## KLiTe (space group P4/nmm), (001) biaxial strain, ε = -1.5%
WC results
electron effective mass: 0.24 m_0

## wurtzite-derived ZnSiN₂, uniaxial ε_[010] = +3%, ε_⊥ = 0
PET-OMAD-S (machine-learned potential) results
E_strain: 9.737 meV/atom
longitudinal stress in uniaxial tension (+) or compression (−): 9.871 GPa

## YGaN₂ (space group R-3m)
PBEsol results
calculated energy gap: 1.44 eV

## Ru₅Rh (space group P-3m1), (0001) biaxial strain, ε = -1.2%
AM05 results
density of states within about 0.4 eV of the Fermi energy: 0.875 states/eV per atom
E_strain: 8.535 meV/atom
average in-plane stress (σ_xx + σ_yy)/2 (tensile > 0): -8.995 GPa